Calculations on BaAg2SiTe2S2 (C2, monoclinic) with r2SCAN+rVV10 yield an electric field gradient Vzz at Ag of -11.3 ×10²¹ V/m², an asymmetry parameter η of the Ag EFG tensor of 0.60, an electric field gradient Vzz at Ba of -3.58 ×10²¹ V/m², an asymmetry parameter η of the Ba EFG tensor of 0.40, a magnitude of CQ(Ba) of 20.4 MHz and a highest pure quadrupole resonance frequency of barium of 10.5 MHz.
Calculations on YCuSnSe3 (P21/m) with r2SCAN yield an electric field gradient Vzz at Sn of 2.90 ×10²¹ V/m² and an asymmetry parameter η of the Sn EFG tensor of 0.91.
With r2SCAN+rVV10, we obtain for C16H32Cl2Ga2N2O2 (P-1, triclinic) an electric field gradient Vzz at Cl of 11.3 ×10²¹ V/m², an asymmetry parameter η of the Cl EFG tensor of 0.15, a magnitude of CQ(Cl) of 22.4 MHz and a highest pure quadrupole resonance frequency of chlorine of 11.2 MHz.
With r2SCAN, we obtain for filled skutterudite SrOs4Sb12 an electric field gradient Vzz at Sr of 0.00 ×10²¹ V/m², an electric field gradient Vzz at Sb of -21.5 ×10²¹ V/m², an asymmetry parameter η of the Sb EFG tensor of 0.43, a magnitude of CQ(Sb) of 282 MHz and a highest pure quadrupole resonance frequency of antimony of 81.8 MHz.